Computed values

Calculations on Co2 Li3 O11 P3 (No. 1) (element: Li) with DFT-r2SCAN yield an avg. E_bind of Li in the lattice of 4.03 eV/atom, an average voltage for complete lithium deintercalation of 4.03 V, a Li-induced volumetric strain with respect to the empty framework of 12.5 %, an energy above competing phases after complete Li removal of 54 meV atom⁻¹ and a theoretical specific energy as a cathode material for lithium batteries of 795 Wh/kg.